r2SCAN+rVV10 predicts that Rb3InI4 (Cmmm) has an energy separation ΔE to the next valence band of 0.95 eV.
r2SCAN+rVV10 predicts that C30H36N2O2 (P-1) has an energy separation ΔE to the next valence band of 0.04 eV.
r2SCAN+rVV10 predicts that Rb2AgI3 (Pnma) has an energy separation ΔE to the next valence band of 0.00 eV.
r2SCAN+rVV10 predicts that C<sub>3</sub>H<sub>19</sub>NNa<sub>2</sub>O<sub>12</sub>P<sub>2</sub> (P-1) has an energy separation ΔE to the next valence band of 0.26 eV.